First-principles data

| crystal | space group | case | theory | remark | result |
|---|---|---|---|---|---|
| clean GaN(0001)-2×2 with Ga adatoms | - | band of the Ga-H stretch of GaH bonded to three N (one mode per cell) at the reacting site after the step H2(g) → H* + H* (at an adatom and the nearest rest atom (bare Ga and bare Ga)), 1.0 nm² cell | PBEsol | the product may have lower forms | harmonic normal-mode frequency 1920 cm⁻¹ |
| diamond cubic Si | - | hydrogen at an interstitial site neighboring a substitutional platinum impurity (Hᵢ–Pt_Si), charge -1, C1 but nearly Cs symmetry, local vibrational mode: the 2nd highest of 3, a bend or wag of H across its bond to Pt | PBEsol at r2SCAN's lattice | the ground state's spin is unsure | vibrational wavenumber in the harmonic approximation using a cell with 64 sites and a single k point 611 cm⁻¹ |
| alpha-Al₂O₃ | - | hydrogen at an interstitial site neighboring a carbon substitutional on aluminum (Hᵢ–C_Al), charge 0, C3 symmetry, local vibrational mode: the highest of 4, mainly a stretch of C-H | RPBE at r2SCAN's lattice | - | mode frequency (harmonic) 3599 cm⁻¹ |
| monoclinic HfO2 | P21/c | Sc on Hf's site next to Si on Hf's site, charge -1, C1 symmetry, local vibrational mode: the highest of 2, mainly a stretch of O-Si | PBEsol at r2SCAN's lattice | its lab check passed, but had no case like this | mode frequency (harmonic) 935 cm⁻¹ |
| β-Si₃N₄(0001) with 6.0 NH₂/nm² and 6.0 NH/nm² | - | band of the rock of CH3 bonded to N (mixed with the antisymmetric N-C stretch of CH3 bonded to N; the 2nd highest in wavenumber of 4 such; 3 modes per cell) at the reacting site after the step N-H* + HfCp(NMe2)3 → N-Hf(C5H5)(NMe2)2* + HNMe2, 1.5 nm² supercell | r2SCAN+rVV10 | such values missed their lab check in r2SCAN+rVV10; the product may have lower forms | intensity-weighted ⟨ν̃_harm⟩ 1151 cm⁻¹; harmonic frequency with H replaced by D 985 cm⁻¹ |
| OH/H-terminated Ge(100)-(2×1) (one of each per dimer, all OH on the same side of the dimer row) | - | band of the Ge-O stretch of OH bonded to Ge (3 modes per cell) at the reacting site before the step O-H* + SiMe3(NMe2) → O-SiMe3* + HNMe2, 1.3 nm² supercell | PBEsol | - | intensity-weighted ⟨ν̃_harm⟩ 633 cm⁻¹ |
| a-SiO₂ (4.1 OH/nm²) | - | band of the bend of OH bonded to Si (mixed with the Si-O stretch of OH bonded to Si; one mode per cell) at the reacting site after the step O-H* + SiHCl3 → O-SiHCl2* + HCl, 1.5 nm² supercell | rev-vdW-DF2 | such values missed their lab check in r2SCAN+rVV10; one small patch, and a learned potential made the glass; the product may have lower forms | harmonic normal-mode frequency 882 cm⁻¹ |
| 4H-SiC | P63mc | Be on Si's site next to interstitial O, 4H polytype, charge -2, Cs symmetry, local vibrational mode: the highest of 5, mainly a stretch of C-O | PBEsol at r2SCAN's lattice | - | mode frequency (harmonic) 1169 cm⁻¹ |
| bixbyite In₂O₃ | Ia-3, #206 | oxygen vacancy neighboring a nitrogen substitutional on oxygen (V_O–N_O), charge +1, C1 symmetry, local vibrational mode: the only one | PBEsol at r2SCAN's lattice | its lab check passed, but had no case like this | mode frequency (harmonic) 657 cm⁻¹ |